| Compound | Space group | Case | Theory | Remark | Result |
|---|---|---|---|---|---|
| monoclinic Hf2Ti3Ge4 (100) | P21/c | 12.9 Å thick layer | r2SCAN+SOC | - | mean density of states in a window of roughly ±0.2 eV centred on EF 0.692 states/eV per atom |
| orthorhombic Ta2NbW3 (010) | Cmmm | 13.6 Å thick layer | r2SCAN meta-GGA | - | mean density of states in a window of roughly ±0.2 eV centred on EF 0.798 states/eV per atom |
| cubic SnCoGe (110) | F-43m | 18.7 Å thick layer | HSEsol | doubtful: it includes the strain energy of another functional's geometry | γ_surf 1.28 J m⁻² |
| monoclinic CaCrF5 | C2/c | - | MN15 | - | calculated energy gap 6.33 eV |